DFT results

According to DFT-PBE, the (010) surface of Ta2WMo3 (Amm2) (9.2 Å film) (remark: doubtful) has a density of states within about 0.2 eV of the Fermi energy of 0.738 states/eV per atom.